Simulation summary

| crystal | system | theory | length of the breaking Si-H bond in the transition state [Å] | magnitude of the imaginary frequency at the transition state in the rigid-slab approximation [cm⁻¹] | q_ads(TS), net Bader charge [e] | change in forward activation energy on including zero-point energy [eV] |
|---|---|---|---|---|---|---|
| the reaction Si3H8* → SiH3SiH2SiH2* + H* on Si-terminated NiSi2(111) precovered with 15.6 Si per nm² | 1.15 nm² cell | rev-vdW-DF2 | 1.81 | 563 | -0.29 | -0.10 |